r²SCAN run on BaCdO2 (Pnma) finished: energy of formation = -2.05 eV/atom
r²SCAN run on La2Fe2C2N (C2/m) finished: energy of formation = -0.38 eV/atom
r2SCAN+rVV10 run on K3Np2PuSe6 (C2/m) finished: energy of formation = -1.82 eV/atom
r²SCAN run on V₂CrGe₆ (C222) finished: energy of formation = -0.03 eV/atom
r²SCAN run on Y2GeAs (Cmcm) finished: energy of formation = -1.38 eV/atom
r²SCAN run on Sc₅SnGe₂ (I4/mcm) finished: energy of formation = -0.82 eV/atom
r2SCAN+rVV10 run on MnZrTe₃ (P2₁/m) finished: energy of formation = -0.78 eV/atom
r²SCAN run on CoPt3 (C2/m) finished: energy of formation = -0.08 eV/atom
r2SCAN+U run on V₃(PO₄)₂ (P2₁/c) finished: energy of formation = -2.44 eV/atom
r²SCAN run on BaRhO₃ (P6₃/mmc) finished: energy of formation = -1.86 eV/atom
r²SCAN run on LiSr₂C₃H (P4/mbm) finished: energy of formation = -0.32 eV/atom
r²SCAN run on Ti₆TaRh₅ (Immm) finished: energy of formation = -0.70 eV/atom
r2SCAN+rVV10 run on C₈H₁₀F₂N₆O₃ (P1̄) finished: energy of formation = -0.50 eV/atom
r²SCAN run on LiCoTiSe3 (P21/m) finished: energy of formation = -1.03 eV/atom
r2SCAN+U run on Tl2NpF6 (P42/mnm) finished: energy of formation = -3.04 eV/atom
r²SCAN run on CuScSe₂ (Pnma) finished: energy of formation = -1.28 eV/atom
r2SCAN+rVV10 run on Ba2YMgTe5 (Cmc21) finished: energy of formation = -1.59 eV/atom
r²SCAN run on Hf₂(AsO₄)₂(SO₄) (Cc) finished: energy of formation = -2.24 eV/atom
r²SCAN run on WPdB (Cmcm) finished: energy of formation = -0.23 eV/atom
r²SCAN run on Sr3Pt8Ag (R3m) finished: energy of formation = -0.76 eV/atom
r²SCAN run on SrAu₆In₄ (P6̄) finished: energy of formation = -0.40 eV/atom
r²SCAN run on Mg₂PdAg (P4/mmm) finished: energy of formation = -0.45 eV/atom
r²SCAN run on La₂ZnO₂ (I4/mmm) finished: energy of formation = -2.49 eV/atom
r²SCAN run on W₅Mo (Cmmm) finished: energy of formation = 0.00 eV/atom